Computed values

Calculations on tetragonal Zn3S2Te (I-4m2) with r²SCAN yield a mean atomic volume of 22.3 Å³/atom.
Calculations on orthorhombic Hg4ZnSSe4 (Imm2) with Stillinger-Weber (force field) yield a mean atomic volume of 26.4 Å³/atom.
With Tersoff (force field), we obtain for trigonal GeSi5 (P3m1) (under 0.5 GPa) a mean atomic volume of 20.3 Å³/atom.
With r2SCAN+SOC, we obtain for trigonal Sc3N2 (P-3m1) a mean atomic volume of 14.1 Å³/atom.
With PET-OMat-S (machine-learned potential), we obtain for rhombohedral AlInPAs (R3m) (+1% isotropic strain within the (0001) plane) a mean atomic volume of 25.3 Å³/atom.
Calculations on monoclinic K4H2ClBr (P2/m) (+3% isotropic strain within the (001) plane) with PBEsol yield a mean atomic volume of 28.7 Å³/atom.
Calculations on tetragonal Ga4SiGeTe2 (I-4) with r²SCAN yield a mean atomic volume of 26.2 Å³/atom.
With HSE06, we obtain for monoclinic AlIn4Ir4B (C2/m) a mean atomic volume of 16.7 Å³/atom.
Calculations on Mg2Cd2Hg2TeS5 (C2) with HISS yield a mean atomic volume of 25.8 Å³/atom.
With PBEsol, we obtain for trigonal Sc3As2S (P-3m1) (+1.2% isotropic strain within the (0001) plane) a mean atomic volume of 19.2 Å³/atom.
Calculations on monoclinic CuAuCs4As2 (C2/m) with r²SCAN yield a mean atomic volume of 35.8 Å³/atom.
Calculations on hexagonal CuPdLa2Ge2 (P-6m2) (uniaxially strained by +1.6% along [1-100]) with HSE06 yield a mean atomic volume of 22.9 Å³/atom.